DFT results

When the reaction WCl5 → WCl4* + Cl* (dissociative adsorption) on bare Ru(0001) (1.01 nm² cell) is calculated with r2SCAN+rVV10, the Bader charge of the reacting Ru atom at the transition state is 0.10 e, the Bader charge of the reacting W atom at the transition state is 1.61 e and the Bader charge of the reacting Cl atom at the transition state is -0.50 e.